BaCuO2 (space group Cmmm), +0.8% uniaxial deformation along [010]
functional: r2SCAN+rVV10
strain energy Es: 0.699 meV/atom
stress along the uniaxial loading direction (positive for tension): 1.856 GPa

RuO2 (space group C2/m)
functional: DFT-r2SCAN
bulk modulus B: 192 GPa
experiment: RuO2 (rutile, P42/mnm): bulk modulus = 270 GPa (K' assumed 4)

InAl5P2As4 (space group P3m1), -1.5% (0001) biaxial strain, out-of-plane dimension fixed
functional: DFT-PBEsol
E_onset (α = 10 μm⁻¹): 2.576 eV
reflectivity at 589 nm: 33.18 %
index of refraction at 589 nm: 3.714
k (589 nm): 0.094
index of refraction at 193 nm: 1.229
k (193 nm): 2.669

Pd2PtHg2O8 (space group C2/m)
functional: MACE-MPA-0 (machine-learned potential)
minimum optical phonon frequency ω_min at the Γ point (imaginary modes negative): 60.03 cm⁻¹